First-principles data

Formula, Space group, Case, Functional, Remark, Result
Mg3Al, Fmmm, -, HSE06, -, calculated band gap 0.00 eV
ordered Zn0.25Hg0.75Te, No. 38, -, LDA, -, lowest optical phonon at the zone centre (negative if imaginary) 17.02 cm⁻¹
KAcSe2, No. 166, -1% biaxial strain parallel to (0001), r²SCAN+D3(BJ), -, volume 33.6 Å³ per atom
Hf3SSe5, P3m1, -, HSE06+D3(BJ), -, calculated smallest direct gap 2.064 eV
LaPdSi, I41md, -, HSEsol, -, density of states within about 0.2 eV of the Fermi level 0.447 states/eV per atom
Cu2ScMg, No. 123, -, PET-OMat-S (machine-learned potential), -, formation energy -0.19 eV per atom
VPt, P4/mmm, "+4.5% biaxial strain in the (100) plane, other dimensions held", r²SCAN, without LO-TO splitting, highest zone-center phonon 162 cm⁻¹
Cu2As, No. 129, -, HSE06, without LO-TO splitting, highest zone-center phonon 220 cm⁻¹
Cs2Fr3HBr4, No. 12, -, r²SCAN, doubtful, hole mass (harmonic mean over directions) 2.894 m_e
SnIn2Se5, No. 1, -, PET-MAD-S 1.6 (machine-learned potential), -, shear modulus (Hill average) 10.45 GPa; Young's modulus (Hill average) 25.89 GPa; Poisson's ratio (Hill average) 0.239; longitudinal speed of sound in a polycrystal 2.567 km/s; transverse speed of sound in a polycrystal 1.504 km/s; elastic Debye temperature 154.2 K
TlBa2KI6, No. 146, -, HSE06+BSE, -, binding energy of the lowest direct exciton 1.028 eV; energy of the lowest bright exciton 3.737 eV; refractive index at 589 nm with excitons 2.112
AlZnCuAu, No. 216, -, r²SCAN+rVV10, -, volume 14.1 Å³ per atom